| formula | space group | theory | result |
|---|---|---|---|
| Cs2Rb2CdP2 | R-3m | r²SCAN+rVV10 | gap slope with pressure 104 meV/GPa; calculated gap slope with log volume -1.65 eV; calculated least direct gap slope with log volume -2.42 eV; hydrostatic bulk modulus 15.8 GPa |
| C8H18ClLiN2O4 | Fdd2 | r²SCAN+rVV10 | gap slope with pressure 70.1 meV/GPa; calculated gap slope with log volume -0.96 eV; calculated least direct gap slope with log volume -0.93 eV; hydrostatic bulk modulus 13.7 GPa |
| C10H22O2Sn | P-1 | r²SCAN+rVV10 | gap slope with pressure 144 meV/GPa; calculated gap slope with log volume -1.30 eV; calculated least direct gap slope with log volume -1.23 eV; hydrostatic bulk modulus 9.1 GPa |
| C10H8CoN2S2 | C2/c | r²SCAN+rVV10 | gap slope with pressure -63.8 meV/GPa; calculated gap slope with log volume 0.68 eV; calculated least direct gap slope with log volume 0.44 eV; log moment slope with log volume 0.02; hydrostatic bulk modulus 10.6 GPa |
| CoRhTiSe4 | Cm | r²SCAN | gap slope with pressure -27.7 meV/GPa; calculated gap slope with log volume 1.61 eV; calculated least direct gap slope with log volume 0.76 eV; log moment slope with log volume 0.29; hydrostatic bulk modulus 58.1 GPa |
| Ba4GaTaO8 | Cmmm | r²SCAN | gap slope with pressure -22.8 meV/GPa; calculated gap slope with log volume 2.42 eV; calculated least direct gap slope with log volume 2.42 eV; hydrostatic bulk modulus 106 GPa |
| Sr2SnSbP | P21/m | r²SCAN+rVV10 | gap slope with pressure 71.3 meV/GPa; calculated gap slope with log volume -2.54 eV; calculated least direct gap slope with log volume -2.41 eV; hydrostatic bulk modulus 35.7 GPa |
| Cu2GaAlSe2S2 | C2 | r²SCAN | gap slope with pressure 65.1 meV/GPa; calculated gap slope with log volume -5.10 eV; calculated least direct gap slope with log volume -5.10 eV; hydrostatic bulk modulus 78.5 GPa |
| half-Heusler HfRhBi | - | r²SCAN | gap slope with pressure 56.8 meV/GPa; calculated gap slope with log volume -7.88 eV; calculated least direct gap slope with log volume -7.88 eV; hydrostatic bulk modulus 139 GPa |
| K2Ge(IO3)6 | R-3 | r²SCAN | gap slope with pressure -47.8 meV/GPa; calculated gap slope with log volume 1.39 eV; calculated least direct gap slope with log volume 1.44 eV; hydrostatic bulk modulus 29.2 GPa |
| BaNbAsO6 | P312 | r²SCAN | gap slope with pressure 4.2 meV/GPa; calculated gap slope with log volume -0.40 eV; calculated least direct gap slope with log volume -0.40 eV; hydrostatic bulk modulus 95.4 GPa |
| SrLaAgTe2S | Cmcm | r²SCAN+rVV10 | gap slope with pressure -60.2 meV/GPa; calculated gap slope with log volume 2.80 eV; calculated least direct gap slope with log volume 1.58 eV; hydrostatic bulk modulus 46.6 GPa |
| C5H5CuN6O | P21/c | r²SCAN+rVV10 | gap slope with pressure -30.3 meV/GPa; calculated gap slope with log volume 0.53 eV; hydrostatic bulk modulus 17.6 GPa |
| Rb2Ti4O9 | C2/m | r²SCAN | gap slope with pressure 9.8 meV/GPa; calculated gap slope with log volume -0.64 eV; calculated least direct gap slope with log volume -0.97 eV; hydrostatic bulk modulus 65.8 GPa |
| novgorodovaite (Ca2(C2O4)Cl2·2H2O) | - | r²SCAN | gap slope with pressure 17.7 meV/GPa; calculated gap slope with log volume -0.77 eV; calculated least direct gap slope with log volume -0.69 eV; hydrostatic bulk modulus 43.7 GPa |
| BaAuF4 | I4/mcm | r²SCAN | gap slope with pressure 2.3 meV/GPa; calculated gap slope with log volume -0.13 eV; calculated least direct gap slope with log volume -0.18 eV; log moment slope with log volume 0.06; hydrostatic bulk modulus 56.7 GPa |
| Sr2YAg5S6 | C2/m | r²SCAN | gap slope with pressure -40.3 meV/GPa; calculated gap slope with log volume 2.48 eV; hydrostatic bulk modulus 61.5 GPa |
| Ag5SbO5 | C2/m | r²SCAN | gap slope with pressure -13.0 meV/GPa; calculated gap slope with log volume 1.09 eV; calculated least direct gap slope with log volume 2.08 eV; hydrostatic bulk modulus 84.3 GPa |
| SrTeSe2 | Pmn21 | r²SCAN+rVV10 | gap slope with pressure -81.8 meV/GPa; calculated gap slope with log volume 2.26 eV; calculated least direct gap slope with log volume 0.91 eV; hydrostatic bulk modulus 27.6 GPa |
| Sr5(BO3)3Cl | C2221 | r²SCAN | gap slope with pressure 57.4 meV/GPa; calculated gap slope with log volume -4.51 eV; calculated least direct gap slope with log volume -4.87 eV; hydrostatic bulk modulus 78.6 GPa |
| Sr2MgSnO5 | Cmc21 | r²SCAN | gap slope with pressure 13.4 meV/GPa; calculated gap slope with log volume -0.80 eV; hydrostatic bulk modulus 59.8 GPa |
| Ca2Ga2O2Se3 | P-3m1 | r²SCAN+rVV10 | gap slope with pressure 24.4 meV/GPa; calculated gap slope with log volume -0.94 eV; calculated least direct gap slope with log volume -0.94 eV; hydrostatic bulk modulus 38.6 GPa |
| NaPdPS4 | I4/mcm | r²SCAN | gap slope with pressure -82.8 meV/GPa; calculated gap slope with log volume 1.50 eV; calculated least direct gap slope with log volume 0.56 eV; hydrostatic bulk modulus 18.1 GPa |
| silver tetrachloroaurate (AgAuCl4) | C2/c | r²SCAN+rVV10 | gap slope with pressure -105 meV/GPa; calculated gap slope with log volume 2.03 eV; calculated least direct gap slope with log volume 2.03 eV; hydrostatic bulk modulus 19.4 GPa |